Within HSE, tetragonal Sn2Mg2Ba (P4/nmm, no. 129) is found to have a density of states within about 0.4 eV of the Fermi level of 0.190 states/eV per atom.

Within GGA-PBEsol, YPd2Ge2 (I4/mmm) is found to have a formation energy of -0.86 eV/atom.